Simulation summary

Crystal	System	Functional	Remark	Sc 2p binding energy shift with respect to the corresponding site in the pristine bulk [eV]	Sc 2p core-level shift with respect to the site-averaged pristine bulk value [eV]
bixbyite Sc$_{2}$O$_{3}$	scandium–oxygen divacancy, charge -1, on the Sc site with 6 O at 2.08 to 2.16 Å, atom: Sc with 5 O at 1.97 to 2.13 Å, 2.3 Å from the defect	PBEsol ΔSCF on r2SCAN geometries	such values missed their lab check, which had only other elements	-0.38	-0.41